DFT results

Formula & Space group & Theory & Volume per atom [Å^3/atom] \\
\hline
Ta2Co2Ag & P4/mbm & hybrid DFT (HSE06) & 15 \\